Computed values

formula & symmetry & functional & remark & ΔH_mix relative to Hf₄AgZnAl₆ (C2/m) and Hf₄AgZnGa₆ (C2/m) [meV per atom] \\
\hline
triclinic Hf₄AgZnAl₂Ga₄ & P1̄, triclinic & PW91 & doubtful: it includes the strain energy of another functional's geometry & -11.52 \\